Simulation summary

TiTaTe4 (space group C2/m) / r2SCAN+rVV10 / shear modulus 23.0 GPa / E 55.8 GPa / Poisson's ratio 0.21 / density 7.46 g cm⁻³ / inverse volume compressibility 28.9 GPa / universal anisotropy index (5G_V/GR + KV/KR − 6) 1.6
Ba2ZnF6 (space group I4/mmm) / r²SCAN / shear modulus 30.5 GPa / E 79.5 GPa / Poisson's ratio 0.30 / density 5.56 g cm⁻³ / inverse volume compressibility 66.6 GPa / universal anisotropy index (5G_V/GR + KV/KR − 6) 0.53
Y3PdTe2 (space group C2/m) / r2SCAN+rVV10 / shear modulus 28.1 GPa / E 73.4 GPa / Poisson's ratio 0.30 / density 6.28 g cm⁻³ / inverse volume compressibility 62.3 GPa / universal anisotropy index (5G_V/GR + KV/KR − 6) 0.98
Ca5Sn2P6 (space group Pbam) / r²SCAN / shear modulus 26.2 GPa / E 67.7 GPa / Poisson's ratio 0.29 / density 3.34 g cm⁻³ / inverse volume compressibility 54.3 GPa / universal anisotropy index (5G_V/GR + KV/KR − 6) 2.0
C12H10O2 (space group P-1) / r2SCAN+rVV10 / shear modulus 7.1 GPa / E 18.3 GPa / Poisson's ratio 0.29 / density 1.51 g cm⁻³ / inverse volume compressibility 14.0 GPa / universal anisotropy index (5G_V/GR + KV/KR − 6) 2.5
La2PdGe (space group P21/m) / r²SCAN / shear modulus 23.7 GPa / E 63.3 GPa / Poisson's ratio 0.34 / density 7.02 g cm⁻³ / inverse volume compressibility 62.9 GPa / universal anisotropy index (5G_V/GR + KV/KR − 6) 0.66
K2AgF4 (space group P21/c) / r²SCAN / shear modulus 14.6 GPa / E 38.4 GPa / Poisson's ratio 0.32 / density 3.59 g cm⁻³ / inverse volume compressibility 33.8 GPa / universal anisotropy index (5G_V/GR + KV/KR − 6) 0.48
Sr2TcO4 (space group I4/mmm) / r²SCAN / shear modulus 77.1 GPa / E 196 GPa / Poisson's ratio 0.27 / density 5.73 g cm⁻³ / inverse volume compressibility 142 GPa / universal anisotropy index (5G_V/GR + KV/KR − 6) 0.25
Ho2Cu2O5 (space group Pna21) / r²SCAN / shear modulus 55.1 GPa / E 146 GPa / Poisson's ratio 0.32 / density 7.69 g cm⁻³ / inverse volume compressibility 135 GPa / universal anisotropy index (5G_V/GR + KV/KR − 6) 0.38
CuRhF5 (space group C2/c) / r2SCAN+rVV10 / shear modulus 17.5 GPa / E 45.2 GPa / Poisson's ratio 0.29 / density 4.99 g cm⁻³ / inverse volume compressibility 23.7 GPa / universal anisotropy index (5G_V/GR + KV/KR − 6) 5.3
SrAl2Cl8 (strontium tetrachloroaluminate) (space group P2/c) / r2SCAN+rVV10 / shear modulus 6.2 GPa / E 16.3 GPa / Poisson's ratio 0.32 / density 2.36 g cm⁻³ / inverse volume compressibility 13.1 GPa / universal anisotropy index (5G_V/GR + KV/KR − 6) 2.8
La3BeCrS7 (space group P63) / r²SCAN / shear modulus 32.5 GPa / E 82.4 GPa / Poisson's ratio 0.27 / density 4.34 g cm⁻³ / inverse volume compressibility 58.8 GPa / universal anisotropy index (5G_V/GR + KV/KR − 6) 0.16
Dy3CuSiSe7 (space group P63) / r²SCAN / shear modulus 29.7 GPa / E 76.7 GPa / Poisson's ratio 0.29 / density 6.82 g cm⁻³ / inverse volume compressibility 59.4 GPa / universal anisotropy index (5G_V/GR + KV/KR − 6) 0.69; vs experimental value: density = 6.689 g/cm³ (hexagonal, calculated from X-ray cell)
Hf2RuZn (space group P4/mmm) / r²SCAN / shear modulus 82.0 GPa / E 210 GPa / Poisson's ratio 0.28 / density 12.6 g cm⁻³ / inverse volume compressibility 159 GPa / universal anisotropy index (5G_V/GR + KV/KR − 6) 0.17
ordered Ga0.5Al0.5Te (space group Pnma) / r2SCAN+rVV10 / shear modulus 19.1 GPa / E 46.8 GPa / Poisson's ratio 0.23 / density 4.96 g cm⁻³ / inverse volume compressibility 27.6 GPa / universal anisotropy index (5G_V/GR + KV/KR − 6) 0.36
Mg6PdIn2 (space group P-62m) / r²SCAN / shear modulus 24.4 GPa / E 63.0 GPa / Poisson's ratio 0.29 / density 4.22 g cm⁻³ / inverse volume compressibility 48.9 GPa / universal anisotropy index (5G_V/GR + KV/KR − 6) 0.56